First-principles data

Task: estimate the MACE-MPA-0 (machine-learned potential) result for γ-TiAl.
Answer: bulk modulus K 125 GPa
In the lab, TiAl (γ, P4/mmm) shows a bulk modulus of 110 GPa (298 K).

Q: What does PBEsol give for Mg₄Ag₄Bi₃Sb [P-43m]?
A: The bulk modulus K is 61 GPa.